DFT results

With HSE12s, we obtain for C8H8Fe2N8O4S2 (space group No. 2) (remark: doubtful: a label or description may not fit the structure that was computed) a computed band gap E_g of 2.82 eV.